With r2SCAN+rVV10, we obtain for an Ag monomer on Ta(100) a shortest distance to an Ta atom at the transition state of the lowest-barrier hop of 2.76 Å, a saddle-point height over the outermost atom of the clean surface, lowest-energy hopping path of 2.30 Å, an atoms-in-molecules (AIM) charge at the saddle point of the minimum-barrier hop of -0.51 e and an abs(μ$_{spin}$) on the adatom (Hirshfeld, easiest-hop saddle) of 0.00 μ_B.